With DFT-r2SCAN, we obtain for monoclinic Ca1 N1 Nb1 O2 in No. 14 a m$_{e}$* along b of 0.42 m_e, a m$_{e}$* at 12° from a of 0.51 m_e and an electron effective mass along a direction 12° from the reciprocal axis c* of 0.62 m_e. Calculations on monoclinic Br1 Cl2 Ga1 Pb1 in No. 11 with r2SCAN+rVV10 yield a 6s orbital population per Pb atom (occupied states) of 2.0, a centre of gravity of the occupied Pb 6s states with respect to the top of the valence band of -6.44 eV, a 6p orbital population per Pb atom (occupied states) of 1.3, a 4s orbital population per Ga atom (occupied states) of 1.9, a centre of gravity of the occupied Ga 4s states with respect to the top of the valence band of -2.61 eV and a 4p orbital population per Ga atom (occupied states) of 0.8. With DFT-r2SCAN, we obtain for tetragonal Al2 Sn1 Ti5 in No. 140 a calculated band gap with SOC of 0.00 eV. Calculations on LaGaSb2 in P6/mmm with r2SCAN+rVV10 yield a shortest Ga–Ga bond length of 2.46 Å, a Ga–Sb nearest-neighbor distance of 2.87 Å, a shortest Sb–Sb bond length of 3.11 Å and a La–Sb nearest-neighbor distance of 3.26 Å.